Computed values

formula & space group & functional & result \\
\hline
La2RhPdB2N2 & P-4m2 & DFT (PBEsol) & stiffness matrix element C33 303.5 GPa; stiffness matrix element C44 68.51 GPa; Poisson's ratio ν$_{H}$ in the Hill approximation 0.310; speed of sound (longitudinal, polycrystalline) 5.813 km s⁻¹; polycrystalline shear wave velocity 3.051 km s⁻¹; Debye characteristic temperature from elastic data 423.1 K \\
tetragonal Mo1 Ti2 Zr1 & No. 123 & DFT (PBEsol) & DOS within ~0.2 eV of E$_{F}$ 1.590 states/eV per atom; avg. Fermi velocity v$_{F}$ 2.949 10⁵ m/s \\